Computed values

Q: What does DFT-r2SCAN give for tetragonal Ba<sub>2</sub>TiSnO<sub>6</sub> (P4/mmm, tetragonal) (+1.5% uniaxial deformation along [001])?
A: The volume is 13.6 Å³/atom.

Task: estimate the DFT-r2SCAN result for tetragonal Ba<sub>4</sub>ZnO<sub>5</sub> (I4, tetragonal).
Answer: volume 19.2 Å³/atom

Q: What does DFT-r2SCAN give for tetragonal RuCo<sub>2</sub>PdNi<sub>4</sub> (P-4m2, tetragonal) (remark: doubtful)?
A: The formation energy is 0.05 eV/atom.

Q: What does DFT-r2SCAN give for tetragonal Fe<sub>5</sub>Ge (P4/mmm, tetragonal)?
A: The formation energy is 0.01 eV/atom.

Task: estimate the DFT-PBEsol result for monoclinic Bi<sub>2</sub>InO<sub>4</sub>F (C2/m, monoclinic) (+1.6% (001) biaxial strain, out-of-plane dimension fixed).
Answer: onset of strong absorption (10 per μm) 3.228 eV, reflectance at 589 nm 21.51 %, refractive index at 589 nm 2.730, extinction coefficient at 589 nm 0.004, refractive index at 193 nm 2.079 and extinction coefficient at 193 nm 1.649

Task: estimate the DFT-PBEsol result for tetragonal La<sub>2</sub>Rh<sub>4</sub>FeBi<sub>3</sub> (P-4m2, tetragonal) (remark: not the ground state).
Answer: bulk modulus 119 GPa

Q: What does PET-OMat-S (machine-learned potential) give for Ni6AlGaSi4 (P6/mmm)?
A: The lowest optical phonon at the zone centre (negative if imaginary) is 89.39 cm⁻¹.

Q: What does SG4 give for rhombohedral AuCd<sub>5</sub>Ga<sub>4</sub> (R-3m, rhombohedral)?
A: The density of states within about 0.2 eV of the Fermi level is 0.325 states/eV per atom.

Task: estimate the rev-vdW-DF2 result for trigonal NbW<sub>3</sub>Se<sub>6</sub>Te<sub>2</sub> (P3m1, trigonal).
Answer: volume 22.1 Å³/atom

Q: What does PET-MAD-S 1.6 (machine-learned potential) give for cubic RbKCdTe (F-43m, cubic)?
A: The longitudinal speed of sound in a polycrystal is 2.628 km/s, the transverse speed of sound in a polycrystal is 1.508 km/s and the elastic Debye temperature is 147.7 K.

In the lab, Cu3AsS4 (enargite, Pmn21) shows a refractive index of 3.081 (least principal value).
Q: What does DFT-PBEsol give for orthorhombic Cu<sub>3</sub>AsS<sub>4</sub> (Amm2, orthorhombic) (remark: doubtful: it relaxed to a cell whose proportions differ from the given one's by over 8%)?
A: The reflectance at 589 nm is 32.54 %, the refractive index at 589 nm is 2.265, the extinction coefficient at 589 nm is 1.664, the refractive index at 193 nm is 2.085 and the extinction coefficient at 193 nm is 1.887.

Q: What does DFT-PBEsol give for Na3VSSe3 (R3m)?
A: The bulk modulus is 8 GPa.